(0001) Sc<sub>3</sub>IrZn<sub>2</sub> surface (space group P-3m1, No. 164) by r²SCAN -> surface energy 1.52 J/m²
VPt8 (space group I4/mmm), (211) surface by r²SCAN -> surface energy 2.10 J/m²
(112) Mn<sub>2</sub>Fe<sub>3</sub>Al<sub>3</sub> surface (space group Immm, No. 71) by r²SCAN -> surface energy 1.95 J/m²
(20-21) AlTi<sub>3</sub>N<sub>2</sub> MAX phase surface by r²SCAN -> surface energy 1.91 J/m²
ScHf2N3 (space group P-3m1), (10-11) surface by r2SCAN+rVV10 -> surface energy 2.52 J/m²
(11-20) double perovskite La<sub>2</sub>MgGeO<sub>6</sub> surface by r²SCAN -> surface energy 1.23 J/m²
(001) CaRu<sub>2</sub>Si<sub>2</sub> surface (space group I4/mmm, No. 139) by r²SCAN -> surface energy 1.30 J/m²
(110) CaSn<sub>4</sub>Te<sub>5</sub> surface (space group I4/mmm, No. 139) by r2SCAN+rVV10 -> surface energy 0.33 J/m²
(101) Sm<sub>2</sub>Mo<sub>2</sub>C<sub>3</sub> surface (space group C2/m, No. 12) by r²SCAN -> surface energy 1.79 J/m²
(112) Cu<sub>2</sub>GeTeS<sub>2</sub> surface (space group Imm2, No. 44) by r²SCAN (remark: may be polar) -> surface energy 0.43 J/m²
1T-SnSe2 (space group P-3m1), (0001) surface by r2SCAN+rVV10 -> surface energy 0.14 J/m²
(011) TbOsB<sub>2</sub> surface (space group Pnma, No. 62) by r²SCAN -> surface energy 2.09 J/m²
(10-14) Sr<sub>2</sub>Zn<sub>7</sub> surface (space group R-3m, No. 166) by r²SCAN -> surface energy 0.80 J/m²
(01-15) Ca<sub>3</sub>MgTe<sub>4</sub> surface (space group R-3m, No. 166) by r²SCAN -> surface energy 0.41 J/m²
HgAlSbTe (space group R3m), (11-20) surface by r2SCAN+rVV10 -> surface energy 0.46 J/m²
(14-50) ScAs<sub>3</sub>S<sub>6</sub> surface (space group R-3, No. 148) by r2SCAN+rVV10 (remark: perhaps lowered by a distortion) -> surface energy 0.17 J/m²